First-principles data

r2SCAN meta-GGA gives TiRh2Li (P4/mmm) (on the lattice of TiRh2Zn) a mean distance to the nearest neighbour of 2.626 Å and a mean distance from the Li site to its 14 nearest neighbours of 2.800 Å.
r2SCAN meta-GGA gives stannite Ag2GeS4Zn a hole mass (harmonic mean over directions) of 0.399 m_e.
vdW-DF2 gives C4NbV3 (Pmmm) a volume of 10.2 Å³/atom.
PBEsol+DMFT predicts that cubic spinel MgO4V2 (+3% biaxial strain in the (001) plane, other dimensions held) (remark: not the ground state) has a largest lasting moment of a d shell in the paramagnet of 1.946 μB and a largest instantaneous moment of a d shell of 2.145 μB.
PET-MAD-S 1.6 (machine-learned potential) gives BaF6Nb2 (P-31m) a volume of 15.2 Å³/atom.
PET-MAD-S 1.6+D3(BJ) (machine-learned potential) predicts that CuAu-ordered CuInS2 (P-4m2) (+1% biaxial strain in the (001) plane) has a lowest optical phonon at the zone centre (negative if imaginary) of 63.12 cm⁻¹.
RPA@r2SCAN gives AlHgIS (P3m1) an energy of formation of -0.83 eV/atom.
HSE06+D3(BJ) predicts that alpha-O (C2/m) (remark: without LO-TO splitting) has a top optical phonon of 1732 cm-1.
GGA-PBEsol gives ordered Cd0.2Mg0.6Zn0.2S0.4Te0.6 (Cm) a volume of 27.8 Å³/atom.
WC predicts that L12 Ni3Fe (Pm-3m) has a density of states within about 0.2 eV of the Fermi level of 0.753 states/eV per atom, a mean Fermi velocity of 2.940 10⁵ m/s, a spin polarisation near the Fermi level of -57.93 % and a largest spin moment on one atom of 2.871 μB. In the lab, it shows an ordered moment of 3 μB (for Fe, ordered alloy, approximate value, neutron scattering).
r2SCAN+rVV10 predicts that AsGaSSi (P3m1) has a mean electron mass of 0.48 m_e.
PBEsol+SOC predicts that Au5Y (F-43m) has a density of states within about 0.2 eV of the Fermi level of 0.493 states/eV per atom.
HISS predicts that P2Pd2Ta (P-3m1) (on the lattice of ZrPd2P2) has a calculated band gap of 0.00 eV.
r2SCAN+D3(BJ)-ATM+SOC predicts that MgLa2TlN (P4/mmm) has a density of states within about 0.4 eV of the Fermi level of 0.369 states/eV per atom.
HSE06 hybrid DFT predicts that ordered Mg0.2Hg0.2Zn0.6S (R3m) (on the lattice of CdHgZn3S5) has a calculated smallest direct gap of 1.925 eV.
DFT-LDA predicts that H4Rb4S3Te (Cm) (remark: doubtful: it includes the strain energy of another functional's geometry) has an energy of formation of -0.66 eV/atom.
PET-OMat-S+D3(BJ) (machine-learned potential) predicts that wurtzite AlN (P63mc) has a mean lattice thermal conductivity at 300 K of 322.2 W/(m K), a lattice thermal conductivity across the c axis at 300 K of 329.3 W/(m K), a lattice thermal conductivity along the c axis at 300 K of 308.0 W/(m K) and a mean lattice thermal conductivity at 300 K with a single isotope of each element of 322.6 W/(m K). Experiment gives it a thermal conductivity of 2.85 W/(cm K) (2H), a thermal conductivity of 285 W/(m K) (hexagonal) and a thermal conductivity of 180 W/(m K) (ceramic, sintered).
r2SCAN meta-GGA predicts that Ga6InP7 (R3m) has an energy of formation of -0.49 eV/atom.
r2SCAN meta-GGA gives InAl3P3Sb (P3m1) a lowest optical phonon at the zone centre (negative if imaginary) of 51.24 cm⁻¹.
PET-OMat-S (machine-learned potential) predicts that Pd2Au3In3 (P-62m) has a volume of 19.1 Å³/atom.
GGA-PBEsol gives Hf2Sn (I4/mcm) (remark: without LO-TO splitting) a top optical phonon of 258 cm-1.
PET-OMat-S (machine-learned potential) gives Ge3Si2C (P3m1) (+1.6% biaxial strain in the (11-20) plane) an energy relative to the unstrained cell of 5.317 meV/atom and a mean in-plane stress, positive in tension of 2.791 GPa.
r2SCAN meta-GGA gives AgNb8Pd3 (C2/m) a mean distance from Pd to its 12 nearest neighbours of 2.890 Å and a mean distance from Ag to its 12 nearest neighbours of 2.898 Å.
rVV10 gives ordered SbN2Se1.5S0.5 (Cm) (remark: doubtful: the cell may not be fully relaxed) a highest zone-centre vibration of the computed cell of 2305 cm⁻¹.